Simulation summary

According to r2SCAN, from the optical spectrum, Zr2CN [R-3m] has a Drude plasma energy ħω_p of 6.55 eV. According to r2SCAN+rVV10, from the optical spectrum, Pb2Bi7Se [R3m] has a Drude plasma energy ħω_p of 2.37 eV. At the r2SCAN+rVV10, from the optical spectrum level, SiC3 [Pnnm] shows a Drude plasma energy ħω_p of 3.96 eV. At the r2SCAN, from the optical spectrum level, Co2C (dicobalt carbide) [Pnnm] shows a Drude plasma energy ħω_p of 2.31 eV. At the r2SCAN, from the optical spectrum level, Ca3Pt2Ga2 [Pbcm] shows a Drude plasma energy ħω_p of 2.19 eV. At the r2SCAN+rVV10, from the optical spectrum level, Li5Sn2Bi [P4/mmm] shows a Drude plasma energy ħω_p of 5.95 eV. At the r2SCAN, from the optical spectrum level, La2ZnO2 [I4/mmm] shows a Drude plasma energy ħω_p of 3.44 eV. At the r2SCAN, from the optical spectrum level, Li4Bi3 [Immm] (wavelength: 633, thickness: 10) shows a Drude plasma energy ħω_p of 6.79 eV.